First-principles data

PBEsol run on Ta- and N-doped o-HfO₂ (Pca2₁), Ta on 6.25% of cation sites and N on 3.12% of anion sites, stress-free, single Hf₃₀Ta₂O₆₂N₂ special quasirandom structure, collective polarization reversal through the nonpolar tetragonal intermediate (remark: the same calculation in r2SCAN+rVV10 missed its lab check; the tetragonal structure is distorted; real films switch at far lower fields) finished: intrinsic coercive field from the path's steepest slope (forward) = 18.2 MV/cm, intrinsic coercive field from the path's steepest slope (backward) = 20.4 MV/cm
PBEsol run on polar orthorhombic (Pca21) ZrO2 with Ba on 3.12% of the cation sites and compensating vacancies on 1.56% of the O sites, (001) film at +2% biaxial strain, one quasi-random Zr31BaO63 cell, uniform polarization reversal with the polar and spacer layers swapping roles (remark: the same calculation in r2SCAN+rVV10 missed its lab check; real films switch at far lower fields) finished: intrinsic coercive field from the path's steepest slope (forward) = 15.5 MV/cm, intrinsic coercive field from the path's steepest slope (backward) = 15.7 MV/cm
r2SCAN+rVV10 run on wz-AlN with a cation-site Gd concentration of 33.3%, zero stress, single Al₃₂Gd₁₆N₄₈ SQS, homogeneous polarization switching via the nonpolar h-BN-like phase (remark: this method missed its lab check; real films switch at far lower fields) finished: intrinsic coercive field from the path's steepest slope (forward) = 26.2 MV/cm, intrinsic coercive field from the path's steepest slope (backward) = 28.7 MV/cm
r²SCAN run on wz-AlN with a cation-site Y concentration of 41.7%, zero stress, single Al₂₈Y₂₀N₄₈ SQS, homogeneous polarization switching via the nonpolar h-BN-like phase (remark: the same calculation in r2SCAN+rVV10 missed its lab check; real films switch at far lower fields) finished: intrinsic coercive field from the path's steepest slope (forward) = 16.6 MV/cm, intrinsic coercive field from the path's steepest slope (backward) = 20.2 MV/cm
LDA run on polar orthorhombic ZrO₂ (Pca21) with clustered Ce dopants on 12.5% of the cation sites, stress-free Zr₂₈Ce₄O₆₄ supercell, uniform polarization switching through the Pbcm phase, oxygen passing through the cation planes (remark: the same calculation in r2SCAN+rVV10 missed its lab check; real films switch at far lower fields) finished: intrinsic coercive field from the path's steepest slope (forward) = 14.2 MV/cm, intrinsic coercive field from the path's steepest slope (backward) = 14.2 MV/cm
PBEsol run on P-doped wurtzite Al₀.₆₇Sc₀.₃₃N (8.33% anion substitution), zero stress, single Al₃₂Sc₁₆P₄N₄₄ SQS, homogeneous polarization switching via the nonpolar h-BN-like phase (remark: the same calculation in r2SCAN+rVV10 missed its lab check; real films switch at far lower fields) finished: intrinsic coercive field from the path's steepest slope (forward) = 18.3 MV/cm, intrinsic coercive field from the path's steepest slope (backward) = 17.7 MV/cm
r²SCAN run on Y-doped polar orthorhombic Hf₀.₅Zr₀.₅O₂ (Pca2₁) with Y on 6.25% of cation sites and charge-compensating vacancies on 1.56% of O sites, +1% biaxially strained (111) film, disorder represented by a single Hf₁₅Zr₁₅Y₂O₆₃ SQS, concerted polarization flip along the tetragonal pathway (remark: the same calculation in r2SCAN+rVV10 missed its lab check; real films switch at far lower fields) finished: intrinsic coercive field from the path's steepest slope (forward) = 10.3 MV/cm, intrinsic coercive field from the path's steepest slope (backward) = 8.4 MV/cm
r2SCAN+rVV10 run on polar orthorhombic (Pca21) HfO2 with B on 12.5% of the cation sites and compensating vacancies on 3.12% of the O sites, stress-free, one quasi-random Hf28B4O62 cell, uniform polarization reversal with oxygen crossing the cation planes, through Pbcm (remark: this method missed its lab check; real films switch at far lower fields) finished: intrinsic coercive field from the path's steepest slope (forward) = 38.9 MV/cm, intrinsic coercive field from the path's steepest slope (backward) = 44.9 MV/cm
r²SCAN run on polar orthorhombic (Pca21) HfO2 with Ga on 18.8% of the cation sites and compensating vacancies on 4.69% of the O sites, stress-free, one quasi-random Hf26Ga6O61 cell, uniform polarization reversal with oxygen crossing the cation planes, through Pbcm (remark: the same calculation in r2SCAN+rVV10 missed its lab check; real films switch at far lower fields) finished: intrinsic coercive field from the path's steepest slope (forward) = 18.1 MV/cm, intrinsic coercive field from the path's steepest slope (backward) = 20.8 MV/cm
PBEsol run on wz-ZnO with a cation-site Be concentration of 41.7%, zero stress, single Zn₂₈Be₂₀O₄₈ SQS, homogeneous polarization switching via the nonpolar h-BN-like phase (remark: the same calculation in r2SCAN+rVV10 missed its lab check; real films switch at far lower fields) finished: intrinsic coercive field from the path's steepest slope (forward) = 29.7 MV/cm, intrinsic coercive field from the path's steepest slope (backward) = 30.9 MV/cm
LDA run on boron-doped wurtzite AlN (16.7% of cation sites) with dopants filling consecutive basal planes in turn, unstressed, Al₄₀B₈N₄₈ simulation cell, collective (uniform) polarization switching through a layered hexagonal intermediate structure (remark: the same calculation in r2SCAN+rVV10 missed its lab check; real films switch at far lower fields) finished: intrinsic coercive field from the path's steepest slope (forward) = 35.4 MV/cm, intrinsic coercive field from the path's steepest slope (backward) = 35.5 MV/cm
r2SCAN+rVV10 run on polar orthorhombic (Pca21) HfO2 with Ti on 6.25% of the cation sites, (001) film at -3% biaxial strain, one quasi-random Hf30Ti2O64 cell, uniform polarization reversal through the tetragonal structure (remark: this method missed its lab check; the tetragonal structure is no minimum here, so the path may pass by others; real films switch at far lower fields) finished: intrinsic coercive field from the path's steepest slope (forward) = 21.9 MV/cm, intrinsic coercive field from the path's steepest slope (backward) = 22.1 MV/cm